Computed values

Ir<sub>12</sub>P<sub>7</sub>Y<sub>2</sub> (space group P-3, trigonal) by r²SCAN => stiffness coefficient c<sub>15</sub> -7.4 GPa
InRh<sub>5</sub>Sc<sub>2</sub> (space group Pbam, orthorhombic) by r²SCAN => DOS at E<sub>F</sub> 0.72 per eV per atom
monoclinic Na2BiIO6 (space group P2_1/c) by r²SCAN => mean Bader charge on sodium atoms 0.89 e, mean Bader charge on bismuth atoms 2.08 e, mean Bader charge on iodine atoms 3.62 e, mean Bader charge on oxygen atoms -1.25 e
Br<sub>8</sub>CdNa<sub>2</sub>U (space group P2/m, monoclinic) by r2SCAN+U => electron DOS effective mass 7.5 mₑ, effective density of states in the conduction band at 300 K 5.2e+20 per cm³, E(next same-spin CB) − E(lowest CB) 0.00 eV, spin splitting between the conduction band edges 1.01 eV, m<sub>h</sub> 12 mₑ, m*<sub>DOS</sub>,h 6.5 mₑ
AuLaPd<sub>4</sub> (space group Cmmm, orthorhombic) by r²SCAN => DOS at E<sub>F</sub> 0.47 per eV per atom
Ga<sub>4</sub>LaPt<sub>3</sub> (space group P4/mmm, tetragonal) by r²SCAN => stiffness coefficient c<sub>11</sub> 168 GPa, stiffness coefficient c<sub>12</sub> 95.5 GPa, stiffness coefficient c<sub>13</sub> 116 GPa, stiffness coefficient c<sub>33</sub> 162 GPa, stiffness coefficient c<sub>44</sub> 33.0 GPa, stiffness coefficient c<sub>66</sub> 11.2 GPa
monoclinic Pr4CuBr5 (space group C2/m) by r2SCAN+rVV10 => mean imaginary part of the interband dielectric function from 800 to 2500 nm 11
Ac<sub>4</sub>LiO<sub>8</sub>Pt (space group Cmmm, orthorhombic) by r²SCAN => average Bader volume of Li 3.9 Å3, average Bader volume of Pt 19.1 Å3, average Bader volume of Ac 21.3 Å3, average Bader volume of O 14.6 Å3